Q: What does GGA-PBEsol give for chalcopyrite MgSiAs2 [I-42d] (+1.5% biaxial strain in the (001) plane) (remark: without LO-TO splitting)?
A: The highest zone-center phonon frequency is 388 cm-1.

Q: What does GGA-PBEsol give for InGaO$_3$ [R3c] (remark: without LO-TO splitting)?
A: The highest zone-center phonon frequency is 632 cm-1.

Task: estimate the r2SCAN+D3(BJ) result for Mg$_2$BrI$_3$ [Pm] (-1.5% uniaxial deformation along [010]) (remark: without LO-TO splitting).
Answer: highest zone-center phonon frequency 277 cm-1

Q: What does MACE-MPA-0 (machine-learned potential) give for Hg$_4$MgS$_4$Se [R3m] (remark: without LO-TO splitting)?
A: The highest zone-center phonon frequency is 325 cm-1.

Task: estimate the GGA-PBEsol result for In$_2$Al$_5$As$_7$ [I$\bar{4}$m2] (remark: without LO-TO splitting).
Answer: highest zone-center phonon frequency 372 cm-1

Q: What does GGA-PBEsol give for AgRh$_4$Ti$_5$ [P4/mmm] (remark: without LO-TO splitting)?
A: The highest zone-center phonon frequency is 293 cm-1.

Task: estimate the MACE-MPA-0 (machine-learned potential) result for In$_2$BNP$_2$ [Cm] (-1.5% uniaxial deformation along [001]) (remark: without LO-TO splitting).
Answer: highest zone-center phonon frequency 656 cm-1

Task: estimate the r²SCAN result for Co$_3$TlAl$_2$ [P4/mmm] (remark: without LO-TO splitting).
Answer: highest zone-center phonon frequency 403 cm-1